Within r²SCAN, the (010) double perovskite Sr2GdSbO6 surface (outermost layer O, subsurface O and SrO) is found to have an outer atoms move out from slab middle (O) of -0.38 Å.

Within r²SCAN, the (001) Sr2Bi2O7 surface [Imma] (outermost layer a half-occupied layer of O, subsurface a half-occupied layer of Sr2Bi2, a half-occupied layer of O and O) is found to have an outer atoms move out from slab middle (O) of -0.01 Å.

the (10-10) CaAgAu2Ga2 surface [P-3m1] (outermost layer a half-occupied layer of CaAg, subsurface AuGa) was studied in r²SCAN, where its outer atoms move out from slab middle (Ca) equals -0.36 Å and its outer atoms move out from slab middle (Ag) equals -0.22 Å.

Within r²SCAN, the (021) ScRhGa2 surface [Cmcm] (outermost layer Sc, subsurface Ga) is found to have an outer atoms move out from slab middle (Sc) of -0.35 Å.

The (100) surface of BaTaF7 [Pa-3] (ending in F over F, F (out of TaF), F, Ta (out of TaF) and F) was studied in r²SCAN, where its outer atoms move out from slab middle (F) equals -0.11 Å.

Within r²SCAN+U, the (201) surface of Li2FeBr4 [Cmmm] (ending in Br over Li2FeBr2) is found to have an outer atoms move out from slab middle (Br) of 0.27 Å.

the (110) sodium monouranate surface [Pbam] (outermost layer Na, subsurface O) was studied in r²SCAN, where its outer atoms move out from slab middle (Na) equals -0.25 Å.

the (100) Ca2Ge3O8 surface [C2/m] (outermost layer Ca, subsurface 4 O) was studied in r²SCAN, where its outer atoms move out from slab middle (Ca) equals -0.33 Å.

Within r²SCAN, the (011) Mn3Se4 surface [P-1] (outermost layer Se, subsurface Mn) is found to have an outer atoms move out from slab middle (Se) of 0.02 Å.

Within r²SCAN, the (0001) surface of Li3DySb2 [P-3m1] (ending in half a plane of Li over Li and Sb) is found to have an outer atoms move out from slab middle (Li) of -0.48 Å.

the (10-1) Ca4GaNbO8 surface [P2_1/c] (outermost layer NbO2, subsurface Ca) was studied in r²SCAN, where its outer atoms move out from slab middle (Nb) equals -0.05 Å and its outer atoms move out from slab middle (O) equals 0.56 Å.

the (112) SrPd2P2 surface [I4/mmm] (outermost layer P, subsurface SrPd2) was studied in r²SCAN, where its outer atoms move out from slab middle (P) equals -0.04 Å.

Within r²SCAN, the (001) surface of DyBi2O4Br [P4/mmm] (ending in half a plane of Br over Bi) is found to have an outer atoms move out from slab middle (Br) of -0.27 Å.

Within r²SCAN, the (0001) ScRh3Ga2 surface [P-3m1] (outermost layer a half-occupied layer of Sc, subsurface Rh) is found to have an outer atoms move out from slab middle (Sc) of -0.18 Å.

The (010) surface of Mg4Te3S [Pmn21] (ending in Mg over Te) was studied in r²SCAN+rVV10, where its outer atoms move out from slab middle (Mg) equals -0.65 Å.

Within r²SCAN+rVV10, the (011) Y2Se2S surface [Immm] (outermost layer Se, subsurface Y) is found to have an outer atoms move out from slab middle (Se) of -0.01 Å.